Calculations on gaseous P(SMe)3⁻ (doublet, anion of: tris(methanethiolato)phosphine) with ωB97X-D3(BJ) yield a net atomic charge of phosphorus in the Hirshfeld scheme of -0.10 e, a least positive Hirshfeld charge on one methanethiolato ligand of -0.46 e, a most positive Hirshfeld charge on one methanethiolato ligand of -0.22 e, a Hirshfeld spin density on P of 0.43, a lowest Hirshfeld spin population on one methanethiolato ligand of 0.08 and a highest Hirshfeld spin population on one methanethiolato ligand of 0.40.